{"compound": "romarchite (SnO)", "method": "rev-vdW-DF2", "shear modulus (Hill average) [GPa]": 24.37, "Young's modulus (Hill average) [GPa]": 60.57, "elastic constant C11 [GPa]": 93.45, "elastic constant C12 [GPa]": 83.63, "elastic constant C13 [GPa]": 14.20}
{"compound": "ZrSnTe₄", "system": "2D form, +0.8% in-plane biaxial strain", "method": "r²SCAN+D3(BJ)", "density of states within about 0.2 eV of the Fermi level [states/eV per atom]": 0.253, "energy relative to the unstrained cell [meV/atom]": 1.296, "mean in-plane stress, positive in tension [N/m]": 0.475}
{"compound": "MnBr₂", "space_group": "C2/m", "system": "1.5 GPa", "method": "rev-vdW-DF2", "volume [Å³/atom]": 24.7}
{"compound": "HfPt₃Si₄", "space_group": "Pm", "method": "PBE", "density of states within about 0.2 eV of the Fermi level [states/eV per atom]": 0.491}
{"compound": "GeHf₂N₄", "space_group": "P2₁/m", "method": "PBEsol", "remark": "without LO-TO splitting", "highest zone-center phonon frequency [cm-1]": 870}
{"compound": "NiO", "system": "sheet", "method": "PBEsol", "net magnetic moment [μB/atom]": 0.53}
{"compound": "HfNbAlC", "space_group": "P3̄m1", "method": "PBEsol", "volume [Å³/atom]": 15.3}
{"compound": "C54 TiSi2", "space_group": "Fddd", "system": "+0.75% biaxial strain in the (001) plane", "method": "PBE", "density of states within about 0.2 eV of the Fermi level [states/eV per atom]": 0.373, "energy relative to the unstrained cell [meV/atom]": 1.442, "mean in-plane stress, positive in tension [GPa]": 2.261}